{"formula": "monoclinic HfO2", "sg": "P21/c", "case": "S on O's site next to Sr on Hf's site, charge +1, spin 1/2, on the O site with 3 Hf at a mean 2.08 Å, about C1 symmetry, nucleus: O with 1 S at 2.03 Å and 3 Hf at 2.15 to 2.21 Å, 2.03 Å from the atom with the most spin", "xc": "PBEsol on HSE06 geometries", "remark": "this charge is never the stable one", "¹⁷O hyperfine coupling (Axx + Ayy + Azz)/3 [MHz]": -37.4, "uniaxial hyperfine constant b of the oxygen-17 nucleus (A∥ = a + 2b) [MHz]": -30.8, "eQV_zz/h at the ¹⁷O nucleus [MHz]": -4.09, "local spin population from Voronoi analysis [electrons]": 0.193}
{"formula": "non-crystalline In–Ga–Zn oxide with [In]:[Ga]:[Zn] = 1:2:1", "case": "H atom (of a hydroxyl; nearest O at 1.000 and 1.65 Å; its O has Ga at 1.88 Å (which has 4 O), In at 2.21 Å (6 O)) at interstitial H (charge +1; as a hydroxyl; nearest metals Ga at 2.3 Å, In at 2.6 Å, Ga at 2.8 Å, Ga at 2.8 Å and Ga at 2.9 Å)", "xc": "LAK on r2SCAN geometries", "remark": "such values missed their lab check, which had only other elements; a learned potential made the glass", "quadrupolar coupling C_Q(²H) [MHz]": 0.193, "asymmetry parameter of the nuclear quadrupole interaction": 0.10}
{"formula": "a-In-Zn-O (cation ratio In:Zn = 5:1)", "case": "O atom (bonded to 2 In and 2 Zn at 1.99 to 2.19 Å), defect-free, quenched sample 3", "xc": "HSE06 on r2SCAN geometries", "remark": "such values missed their lab check; a learned potential made the glass", "¹⁷O C_Q [MHz]": 1.30}
{"formula": "excess Sb atom dissolved in P-doped SiO2 glass with P:Si of 1:8", "case": "charge 0, mean over cells", "xc": "r2SCAN", "remark": "the glass is a bond-switching model", "Bader charge of Sb in the initial-state minimum before the hop [e]": 0.98, "total magnetization at the starting point of the migration path [Bohr magnetons]": 1.7, "d_min(Sb–X), X = any atom, migration initial state [Å]": 2.42, "E_strain(IS) of the amorphous host, migration [eV]": 4.18}
{"formula": "a-In-Zn-O (cation ratio In:Zn = 1:5)", "case": "In atom (with a share of the trapped electrons; neighbours O at 2.13, 2.29 and 2.35 Å; nearest metal Zn at 2.95 Å; 1.5 Å from the defect) at an O vacancy (charge 0; the missing O was bonded to 2 In and 2 Zn; nearest metals In at 1.5 Å, Zn at 2.0 Å, In at 2.5 Å, Zn at 2.5 Å and Zn at 3.3 Å)", "xc": "LAK ΔSCF on r2SCAN geometries", "remark": "not checked against measurements; a learned potential made the glass; includes a lasting rearrangement of the glass", "In 3d chemical shift in binding energy, referenced to the average of all In sites in the defect-free film [eV]": -0.03}
{"formula": "zinc-blende Si0.5Ge0.5", "case": "point defect Co_{Si}, an ordered alloy, charge -2, spin 3/2, about Td symmetry, nucleus: Ge with 4 Si at 2.39 to 2.41 Å, 6.05 Å from the atom with the most spin, mean of 12 alike", "xc": "HSE06", "remark": "the isotropic part lacks core polarization", "isotropic hyperfine coupling A_iso of the ⁷³Ge nucleus [MHz]": -1.99, "anisotropic ⁷³Ge hyperfine coupling constant b (A∥ = a + 2b) [MHz]": -0.18}
{"formula": "interface-adjacent O vacancy for o-HfO2(100) on a-Al2O3", "case": "4.6 Å into the orthorhombic HfO2 from interface 2, at a site bonded to 3 Hf", "xc": "TASK", "remark": "one site in one model; shallow levels aren't counted", "favored charge state at EF = EV of orthorhombic HfO2 [e]": 2, "equilibrium defect charge state for EF at the orthorhombic HfO2 CBM [e]": -2}
{"formula": "substitutional nitrogen (N_O) with additional hydrogen near the a-HfO2/a-In3GaZn2O8 heterointerface", "case": "2.6 Å into the amorphous In3GaZn2O8 from interface 1", "xc": "r2SCAN", "remark": "one site in one model; a metastable level in HSE06; the glass itself may hold the carrier; the passivant doesn't stay bonded at the defect; includes a wider rearrangement of the stack; the same calculation in HSE06 missed its lab check", "Et − Ev (+4/+3), a-In3GaZn2O8 [eV]": 0.53, "Et − Ev (+3/+2), a-In3GaZn2O8 [eV]": 0.51}
{"formula": "hydroxylated monoclinic ZrO2 (-111) facet with 4.5 μ-OH groups per nm²", "case": "C atom (bonded to H and 2 C; one of 2 alike) of intact adsorbed pyrrole, coverage 0.75 per nm²", "xc": "r2SCAN on r2SCAN+rVV10 geometries", "C Bader charge (ground state) [e]": 0.02, "Bader atomic charge q(C) in the core-hole final state, hole charge counted [e]": -1.22, "Bader electrons gained by the adsorbate upon core-hole creation (overestimates the charge transfer)": 0.11, "spread of the C 1s initial-state shifts across like atoms (highest minus lowest) [eV]": 0.11}
{"formula": "non-crystalline In–Ga–Zn oxide with [In]:[Ga]:[Zn] = 2:3:1", "case": "Ga atom (bonded to 4 O; 3.90 Å from the defect) (the higher in coupling of 2 such) at an O vacancy (charge 0; the missing O was bonded to 1 In and 2 Ga; nearest metals Ga at 1.7 Å, Ga at 1.8 Å, In at 2.6 Å, In at 3.2 Å and Zn at 3.5 Å)", "xc": "LAK on r2SCAN geometries", "remark": "such values missed their lab check; a learned potential made the glass", "nuclear quadrupole coupling constant C_Q of ⁷¹Ga [MHz]": 13.4}
{"formula": "orthorhombic (Pca2_1) ZrO2(111) ferroelectric capacitor with Ru(0001) electrodes at zero bias", "case": "6 cation planes thick, hcp Ru strained to fit the film, abrupt single-domain model, polarization counted from cubic fluorite, with 1/2 O removed and 1/2 N added for each outermost cation at its top interface, polarized away from the top interface", "xc": "r2SCAN+rVV10", "remark": "not checked against measurements", "out-of-plane zero-field polarization of the structure at the film center, relative to cubic fluorite [μC/cm²]": 35.7, "electric displacement field (D) at the film midplane [μC/cm²]": 36.8, "relative change in out-of-plane lattice spacing from bulk to film center at the same in-plane lattice [%]": -0.1, "mean out-of-plane polar cation–anion displacement δz in the bulk crystal [Å]": 0.17}
{"formula": "wurtzite ZnO", "sg": "P63mc", "case": "Ga on Zn's site next to a vacancy of Zn, net spin 1 μB at charge 0 and 0 μB at charge -1", "xc": "HISS", "remark": "such barriers missed their lab check, and real ones can be far lower", "classical thermal barrier for electron capture from the 1D configuration-coordinate model, starting charge state 0 [eV]": 0.22, "electron capture barrier from Marcus theory (initial charge state 0) [eV]": 0.32, "Marcus-theory energy barrier to hole capture, initial charge -1 [eV]": 0.03}
{"formula": "Ge(111) with a single hydrogen atom chemisorbed on each first-layer germanium atom", "case": "etch step (*Ge)SiBr3 → *GeBr + SiBr2(g) (SiBr2 leaving), 1.25 nm² cell", "xc": "r2SCAN+rVV10", "remark": "not checked against measurements", "ΔE to the adsorbed products, before desorption [eV]": 1.52}
{"formula": "aluminum nitride", "case": "O_{N}-O_{N}, charge -1, spin 1/2, about C1 symmetry, nucleus: O with 3 Al at 1.80 to 1.91 Å, part of the defect, 1.91 Å from the atom with the most spin", "xc": "r2SCAN on HSE06 geometries", "remark": "this charge is never the stable one", "eQV_zz/h at the ¹⁷O nucleus [MHz]": 2.83, "local spin population from Voronoi analysis [electrons]": 0.023}
{"formula": "*CCHCH2CHCCHCHC → *CCHCHCHCCHCHC + *H over Pt(111)", "xc": "optB88-vdW//rev-vdW-DF2", "remark": "not checked against measurements", "ΔE_rxn (species adsorbed separately) [eV]": 0.25}
{"formula": "a single H adatom on Rh(100)", "xc": "RPBE", "remark": "the same calculation in r2SCAN+rVV10 missed its lab check on barriers", "lowest hopping diffusion barrier [eV]": 0.060}
{"formula": "bare Mo(110) slab", "case": "C atom (bonded to 3 C, and to Mo of the surface) of intact adsorbed (2,4-dimethylpentadienyl)(ethylcyclopentadienyl)ruthenium, coverage 0.89 per nm²", "xc": "r2SCAN ΔSCF on r2SCAN+rVV10 geometries", "remark": "not checked against measurements; partly dissociated, with a bond stretched by over 18%", "core-level C 1s binding-energy shift (relative to C bonded to 3 C and Ru in gaseous Ru(EtCp)(dmpd), 1.43, 1.43, 1.51 and 2.15 Å from its heavy neighbours, after adding the adsorbate-free surface's work function) [eV]": -1.50, "initial-state part of the C 1s shift (relative to C bonded to 3 C and Ru in gaseous Ru(EtCp)(dmpd), 1.43, 1.43, 1.51 and 2.15 Å from its heavy neighbours, after adding the adsorbate-free surface's work function) [eV]": 1.06, "final-state (screening) part of the C 1s shift (relative to C bonded to 3 C and Ru in gaseous Ru(EtCp)(dmpd), 1.43, 1.43, 1.51 and 2.15 Å from its heavy neighbours, after adding the adsorbate-free surface's work function) [eV]": -2.56}
{"formula": "the gas-phase protolysis SiH(CH3)3 + HBr → SiBr(CH3)3 + H2", "xc": "r2SCAN-D4//ωB97X-D3(BJ)", "remark": "the same calculation in ωB97M-V missed its lab check on activation energies", "ΔH‡(298 K) relative to separated reactants on the singlet surface [kJ/mol]": 99.7}
{"formula": "an O vacancy near the interface of monoclinic HfO2(001) on amorphous SiO2", "case": "6.0 Å into the amorphous SiO2 from interface 1, total charge 0, reaction: Si-Si + HCl → Si-Cl + H-Si", "xc": "HSE06", "remark": "one path at one site in one model; not checked against measurements", "transition-state energy, ETS, with the bare neutral site and HCl in the gas phase as the energy zero [eV]": 1.84, "EFS relative to neutral site + HCl(g) [eV]": -0.11}
{"formula": "C-substituted InAlP2 (P-4m2, 3.12% of In atoms replaced, dopant density 3.4×10²⁰ cm⁻³)", "case": "ordered alloy, periodic array of neutral dopants, at the undoped r2SCAN lattice, site symmetry m, no spin-orbit coupling", "xc": "LAK on r2SCAN geometries", "remark": "not checked against measurements; another form is close in energy, and other methods may prefer it; one dopant per cell can't show mixed charge states", "number of free carriers per dopant atom in the host bands": 0.00}
{"formula": "one palladium atom adsorbed on the bare (0001) face of β-phase Si3N4", "case": "unreacted with the surface", "xc": "rev-vdW-DF2", "remark": "the same calculation in r2SCAN+rVV10 missed its lab check; the surface is metastable, as it has a lower form", "energy released on adsorbing a free atom from vacuum (positive if exothermic) [eV]": 4.05}
{"formula": "ordered AlSb0.75As0.25", "sg": "P-43m", "case": "point defect Pt_{Al}, an ordered alloy", "xc": "DD-RSH-CAM", "remark": "spin-orbit coupling matters here, and is left out; less sure for a partly filled d or f shell; a charge may not be stable", "(-/2-) thermodynamic transition level above the valence band edge [eV]": 1.42, "(-/2-) thermodynamic transition level below the conduction band edge [eV]": 0.05}
{"formula": "ordered Mg0.25Zn0.75Se", "sg": "P-43m", "case": "point defect Zr_{Mg}, an ordered alloy, with the pure elements as reservoirs", "xc": "rev-vdW-DF2 with HSE06 band edges", "remark": "not checked against measurements", "defect formation energy E^f for a mid-gap Fermi level [eV]": 1.02, "energetically most favorable charge state, Fermi level halfway between VBM and CBM [e]": 2}
{"formula": "monoclinic gallium oxide", "case": "N_{O}-Zr_{Ga}, charge 0, on the O site with 4 Ga at 1.87 to 2.07 Å and the Ga site with 6 O at 1.94 to 2.07 Å", "xc": "r2SCAN", "remark": "such values missed their lab check", "O 1s BE shift vs. defect-free bulk in the initial-state approximation (single atom 3.1 Å from the defect centre, higher-valued of 2 environments at this distance) [eV]": 0.05, "O 1s core-electron binding energy shift ΔCEBE referenced to defect-free bulk (initial-state model, mean of 2 atoms at a distance of 3.8 Å from the defect centre) [eV]": -0.15, "defect-induced change in the 1s binding energy of one oxygen atom 4.0 Å from the center of the defect (initial-state model, relative to the perfect crystal) [eV]": -0.15, "defect-induced change in the 1s binding energy of one oxygen atom 4.1 Å from the center of the defect (initial-state model, relative to the perfect crystal) [eV]": 0.24}
{"formula": "θ-alumina", "sg": "C2/m", "case": "point defect N_{O}, on the O site with 4 Al neighbours at a mean 1.93 Å, net spin 1 μB at charge 0 and 0 μB at charge -1, in a metastable form at charge 0", "xc": "HISS + one-dimensional multiphonon theory with HSE06 coupling", "remark": "from an extrapolated curve; near or past the s-wave limit, so it only shows fast capture; such values missed their lab check badly, and real capture can be far faster", "direct NMP hole capture cross section, 300 K, charge state -1 [cm²]": 1.3e-14}
{"formula": "reaction Co(tmeda)Cl2* → Co(CH3N(CH2)CH2CH2N(CH3)CH3)Cl2* + H* on Co/Si-terminated CoSi(100) precovered with 3.8 I per nm²", "case": "1.56 nm² cell, tmeda: tetramethylethylenediamine", "xc": "optB88-vdW//rev-vdW-DF2", "remark": "the same calculation in rev-vdW-DF2 missed its lab check on clean surfaces' barriers; the search may have missed a lower arrangement of the layer; the clean surface was searched harder than the layer; it binds differently on the clean surface", "ΔEa,app (covered − clean), with gas-phase reference states [eV]": 1.18}
{"formula": "a-In-Zn-O (cation ratio In:Zn = 1:1)", "case": "O atom (bonded to 2 In and 1 Zn at 1.85 to 2.08 Å), defect-free, quenched sample 5", "xc": "HSE06 on r2SCAN geometries", "remark": "such values missed their lab check; a learned potential made the glass", "¹⁷O C_Q [MHz]": 3.74}
{"formula": "Hf0.5Zr0.5O2/SiO2 on Si(001)", "case": "Hf atom (bonded to 5 O at 2.00 to 2.11 Å; 2.1 Å from the defect's centre; 3.8 Å into the amorphous Hf0.5Zr0.5O2 from the SiO2/Hf0.5Zr0.5O2 interface nearest the channel's lower face) at an O vacancy (charge 0; 2.8 Å into the amorphous Hf0.5Zr0.5O2 from the SiO2/Hf0.5Zr0.5O2 interface nearest the channel's lower face) in a stack", "xc": "HSE06 ΔSCF", "remark": "atoms' shifts narrowly missed their lab check; one small model of the interface; without the defect, a final state kept from drawing electrons into an empty level; a final state kept from drawing electrons into an empty level; the frozen core made Hf's shifts 21% too large in test molecules", "XPS binding-energy shift of Hf 4f from the same atom's defect-free value [eV]": -0.41}
{"formula": "Q³ α-cristobalite SiO2(101) surface (4.9 SiOH nm⁻²)", "case": "band of the O-H stretch of hydrogen-bonded OH bonded to Si (one mode per cell) at the reacting site after the step O-H* + Ir(EtCp)(cod) → O-Ir(cod)* + EtCpH (cod = 1,5-cyclooctadiene), 1.6 nm² cell", "xc": "rev-vdW-DF2", "remark": "such values missed their lab check in r2SCAN+rVV10; the product may have lower forms", "harmonic frequency [cm⁻¹]": 3355}
{"formula": "regular Si-Si bond plus O near the Si4O5N2-on-Si(001) interface", "case": "0.1 Å into the amorphous Si4O5N2 from interface 2", "xc": "HISS", "remark": "one site in one model; a lower state of another sort isn't counted; the defect moves or rebonds away from this site; not checked against measurements", "O binding energy at fixed charge state q = 0 (free-atom reference, positive = bound) [eV]": 6.16, "binding energy Eb with respect to a free O atom (EF at the Si VBM, Eb > 0 if bound) [eV]": 6.16, "binding energy Eb with respect to a free O atom (EF at Si mid-gap, Eb > 0 if bound) [eV]": 6.16, "energy required to remove O as a free atom with EF at the bottom of the Si conduction band [eV]": 6.16}
{"formula": "diamond (carbon)", "case": "point defect N_{C}, charge -1, C3v symmetry", "xc": "PBEsol at r2SCAN's lattice", "mean N–C distance (defect N to 3 C neighbours) [Å]": 1.443}
{"formula": "NiSi2", "sg": "Fm-3m", "case": "dissolved Cd, rich limits set by the pure elements or spontaneous vacancies, ignoring other compounds", "xc": "PBEsol on r2SCAN geometries", "remark": "not checked against measurements", "equilibrium interstitial diffusion activation energy Q in the Ni-rich limit, measured from its lowest-energy site [eV]": 6.15, "equilibrium interstitial diffusion activation energy Q in the Si-rich limit, measured from its lowest-energy site [eV]": 5.47}